DFT results

A surface Si atom (bonded to 3 Co and 3 Si, and to O of the adsorbate; 0.1 Å below the adsorbate-free surface's top heavy atom) beside intact adsorbed tBuOH on bare CoSi2(111), ending in a Si-Co-Si trilayer (coverage 0.91 per nm²) was studied in r2SCAN+rVV10, where its d_min(Si–Co) equals 2.27 Å, its d_max(Si–Co) equals 2.30 Å, its minimum Si–Si bond length equals 2.57 Å, its longest Si–Si bond length equals 2.60 Å and its Si–O bond length to the adsorbate equals 1.88 Å.